Computed values

Calculations on In4S2Se3Te (space group Pm) with HLE17 yield a median energy of the optical transitions of 4.180 eV.